Computed values

crystal & symmetry & case & theory & remark & result & experiment \\
\hline
CoNi & Pmma & at a pressure of 5 GPa & GGA-PBEsol & doubtful & spin-orbit-induced magnetic anisotropy energy (positive for an easy axis) 0.009 meV per atom; K_u 0.140 MJ/m³ & Co0.5Ni0.5 (alloy, Fm-3m) at ambient pressure: magnetic anisotropy constant = -0.0108 MJ/m³ (293 K, K1; composition in %) \\
LaFe2Pb & P63/mmc & - & LDA & doubtful: the result may have an error that comes from the set-up or the analysis & spin-orbit-induced magnetic anisotropy energy (positive for an easy axis) -0.042 meV per atom; K_u -0.328 MJ/m³ & - \\
Fe3Al (triiron aluminide) & Fm-3m & -3.6% uniaxial deformation along [111] & LDA & doubtful & spin-orbit-induced magnetic anisotropy energy (positive for an easy axis) 0.022 meV per atom; K_u 0.343 MJ/m³; orbital part of the moment on the most strongly magnetic element 0.015 μ_B; strain-induced change in total energy 20.26 meV per atom; axial stress under uniaxial loading (tensile positive) -17.91 GPa & unstrained Fe3Al (Fe3Al-type ordered, Fm-3m): magnetic anisotropy constant = -0.019 MJ/m³ (80 K, K1, annealed, ordered) \\
TiMnIrPt & Pmmm & - & GGA-PBEsol & doubtful & spin-orbit-induced magnetic anisotropy energy (positive for an easy axis) -0.217 meV per atom; K_u -2.517 MJ/m³ & - \\
CrIr7 & Fm-3m & (111) plane strained biaxially by +3% & GGA-PBEsol & doubtful & spin-orbit-induced magnetic anisotropy energy (positive for an easy axis) 0.016 meV per atom & - \\
FeCoPt & P63/mmc & at 6 GPa & GGA-PBEsol & doubtful & spin-orbit-induced magnetic anisotropy energy (positive for an easy axis) -2.815 meV per atom; K_u -37.09 MJ/m³ & - \\
TaFeIrNi & Pmmm & - & LDA & doubtful & spin-orbit-induced magnetic anisotropy energy (positive for an easy axis) 0.063 meV per atom; K_u 0.801 MJ/m³ & - \\
OsMn2Al3 & P4/mmm & - & GGA-PBEsol & doubtful & spin-orbit-induced magnetic anisotropy energy (positive for an easy axis) -0.333 meV per atom; K_u -4.133 MJ/m³ & - \\
YMn2PbSi & I4mm & - & GGA-PBEsol & not the ground state; doubtful & spin-orbit-induced magnetic anisotropy energy (positive for an easy axis) 0.378 meV per atom; K_u 3.374 MJ/m³ & - \\
FeMnPt3Ni & P4mm & at 6 GPa & GGA-PBEsol & not the ground state; doubtful & spin-orbit-induced magnetic anisotropy energy (positive for an easy axis) 0.150 meV per atom; K_u 1.865 MJ/m³ & - \\
Fe3PtNi2 & P3m1 & - & GGA-PBEsol & doubtful & spin-orbit-induced magnetic anisotropy energy (positive for an easy axis) 0.168 meV per atom; K_u 2.256 MJ/m³ & - \\
Mn2CoGe & P4/mmm & - & GGA-PBEsol & doubtful & spin-orbit-induced magnetic anisotropy energy (positive for an easy axis) 0.099 meV per atom; K_u 1.369 MJ/m³ & - \\
CrAu3 & Pm-3m & -2% biaxial strain in the (001) plane & GGA-PBEsol & doubtful & spin-orbit-induced magnetic anisotropy energy (positive for an easy axis) 0.094 meV per atom; K_u 0.925 MJ/m³; strain-induced change in total energy 4.789 meV per atom & - \\
MnIr4CuGa2 & P4/mmm & - & GGA-PBEsol & not the ground state; doubtful & spin-orbit-induced magnetic anisotropy energy (positive for an easy axis) -1.128 meV per atom; K_u -13.54 MJ/m³ & - \\
CoPt & P-3m1 & (0001) plane strained biaxially by +1% & GGA-PBEsol & doubtful & spin-orbit-induced magnetic anisotropy energy (positive for an easy axis) -0.020 meV per atom; K_u -0.239 MJ/m³ & unstrained CoPt (L10, P4/mmm): magnetic anisotropy constant = 5 MJ/m³ (uniaxial Ku, rounded to one digit) \\
Fe3Pt2 & P-3m1 & on the lattice of Fe3Ni2 & GGA-PBEsol & doubtful & spin-orbit-induced magnetic anisotropy energy (positive for an easy axis) -1.561 meV per atom & - \\